First-principles data

1. Rb4Au3Br [Im-3m], gap: G0W0, wavelength: 589, thickness: 500: r2SCAN with spin-orbit coupling, by independent particles and with the shift to G0W0's gap, at 589 nm refractive index at 589 nm, if that lies below the direct gap with spin-orbit coupling 2.24, birefringence at 589 nm, if that lies below the direct gap with spin-orbit coupling 0.000
2. LiMg₁₁HgAu₅Al₆O₂₄ [P-1, No. 2], gap: HSE06, wavelength: 589, thickness: 500: r2SCAN with spin-orbit coupling, by independent particles and with the shift to HSE06's gap, at 589 nm refractive index at 589 nm, if that lies below the direct gap with spin-orbit coupling 2.59, birefringence at 589 nm, if that lies below the direct gap with spin-orbit coupling 0.723
3. Lu2TeS2 [Immm], gap: HSE06, wavelength: 589, thickness: 500: r2SCAN with spin-orbit coupling, by independent particles and with the shift to HSE06's gap, at 589 nm refractive index at 589 nm, if that lies below the direct gap with spin-orbit coupling 2.81, birefringence at 589 nm, if that lies below the direct gap with spin-orbit coupling 0.429
4. LaBiTc₂O₁₀ (lanthanum bismuth technetium oxide) [P1, No. 1], gap: HSE06, wavelength: 589, thickness: 500: r2SCAN with spin-orbit coupling, by independent particles and with the shift to HSE06's gap, at 589 nm refractive index at 589 nm, if that lies below the direct gap with spin-orbit coupling 2.32, birefringence at 589 nm, if that lies below the direct gap with spin-orbit coupling 0.055